Simulation summary

- Bi₂Te₃ (dibismuth tritelluride) [#166], two-dimensional crystal, 3 layers: r2SCAN+rVV10 calculated minimum vertical band gap 0.799 eV [expt.: bulk Bi2Te3 (R-3m): smallest direct gap 0.18 eV]
- NiIn₄ [#68], (110) surface plane, 10.9 Å film: DFT-PBEsol WF 4.0 eV